DFT results

According to GW (G0W0@r²SCAN), ordered Mg0.5Hg0.5S in P-4m2, #115 has a calculated minimum direct band gap of 2.41 eV, a quasiparticle residue at the top of the valence band of 0.76, a renormalisation factor Z at the conduction-band minimum of 0.80, a calculated band gap with SOC of 2.40 eV and a calculated lowest direct bandgap including spin-orbit interaction of 2.40 eV.
According to DFT-HSE06, TmSCl in Pmmn, #59 (remark: 4f levels left out) has a calculated minimum direct band gap of 3.90 eV.